compound	symmetry	system	theory	remark	result
OH-terminated amorphous SiO2 (4.1 OH nm⁻²)	-	MoCl5 adsorbed on a full inhibitor layer of (tert-butyl)(dimethylamino)dimethylsilane (bound by SiMe2(tBu)(NMe2) + H* → SiC6H15* + C2H7N; 2.1 per nm²), less one molecule per cell,, lateral cell area: 1.45 nm²	transition-state theory on HSE06-D3(BJ)//r2SCAN+rVV10	not checked against measurements; one patch of a glass that a learned potential made; the slab has a lower form; with estimated vibrations	Arrhenius E_des for intact molecular desorption at 400 °C 0.87 eV; decadic logarithm of the molecular desorption rate constant in s⁻¹ at 250 °C 9.4; decadic logarithm of the molecular desorption rate constant in s⁻¹ at 400 °C 11.3; decadic logarithm of the molecular desorption rate constant in s⁻¹ at 550 °C 12.5
clean monoclinic ZrO2(-111) slab	-	Hf atom (bonded to 4 N, and to 2 O of the surface) of intact adsorbed Hf(NEtMe)4, adsorbed at a surface density of 0.75 × 10¹⁴ per cm²	r2SCAN+rVV10	-	smallest bond length d(Hf–N) 2.06 Å; Hf-N bond length (max) 2.30 Å; shortest Hf–O bond length to the surface 2.15 Å; largest Hf(adsorbate)–O(surface) bond distance 2.37 Å; z − z(top heavy atom of the adsorbate-free surface) 1.6 Å
the gas-phase dissociation MnMe2 → MnMe + CH3	-	-	B2GP-PLYP-D3(BJ)//ωB97X-D3(BJ)	not checked against measurements; a ground state's spin is unsure	bond dissociation energy (BDE) at 0 K 2.70 eV
zero-bias junction of FE Hf0.5Zr0.5O2(001) (Pca2_1) with O-terminated IrO2(100) on both sides	-	8 cation planes thick, ordered alloy, rutile IrO2 strained to fit the film, abrupt single-domain model, polarization counted from cubic fluorite, polarized from bottom to top, with one O moved from the film's outermost layer into the electrode at the bottom interface, one per 79 Å², neutral cell, planes counted from the interface that the polarization points away from	r2SCAN+rVV10	not checked against measurements; the defect is spread over several sites; the film became distorted at an interface	local band energy relative to EF in cation plane 1, with the defect minus without -0.22 eV; local band energy relative to EF in cation plane 2, with the defect minus without -0.41 eV; local band energy relative to EF in cation plane 3, with the defect minus without -0.37 eV; local band energy relative to EF in cation plane 4, with the defect minus without -0.25 eV; local band energy relative to EF in cation plane 5, with the defect minus without -0.22 eV; local band energy relative to EF in cation plane 6, with the defect minus without -0.17 eV
the reaction SiCl(CH3)3* → Si(CH3)3* + Cl* on Mo(110)	-	-	RPBE//rev-vdW-DF2	the reactant is unbound in this method, so this means little	transition-state energy relative to the adsorbed reactant 0.62 eV
C	Fd-3m	Bi on C's site	hybrid DFT (HSE06)	not converged with the cell's size; this method missed its lab check on levels	zero-phonon transition energy for hole capture by the q = 0 defect 4.57 eV; relaxation energy for hole capture in charge state 0 0.30 eV; mean phonon energy ħω for hole capture at q = 0 131 meV; lower-bound Huang-Rhys factor for capture of a hole by the defect with charge 0 2.3; classical hole capture barrier (q = 0) 15.10 eV; emission peak energy for radiative hole capture in charge state 0 4.27 eV
a-InGaZnO (In:Ga:Zn = 1:2:1)	-	O atom (neighbours Ga at 1.85 Å (which has 4 O), Ga at 1.87 Å (4 O), Zn at 1.99 Å (3 O); 2.55 Å from the defect) at an O vacancy (charge 0; the missing O was bonded to 1 In, 2 Ga and 1 Zn; nearest metals In at 1.4 Å, Ga at 1.8 Å, Zn at 2.5 Å, Ga at 2.5 Å and Ga at 3.5 Å), broadening of 1 eV, energy axis shifted so the ZnO peak matches experiment	r2SCAN with a full core hole	such values missed their lab check; a learned potential made the glass	X-ray absorption onset E_onset at the O K edge (0.25 Mb criterion) 532.67 eV; centre of gravity of the oxygen K-edge X-ray absorption spectrum over 528–548 eV 538.52 eV; energy position of peak 1 of 2 in the O K-edge X-ray absorption near-edge structure 535.9 eV; energy of the 2nd of 2 maxima in the oxygen K-edge X-ray absorption spectrum 542.5 eV
gas-phase dissociation i-C3F7I → CF3CFI + CF3	-	parent molecule: heptafluoro-2-iodopropane	ωB97M-V//ωB97X-D3(BJ)	not checked against measurements	bond dissociation energy (BDE) at 0 K 3.81 eV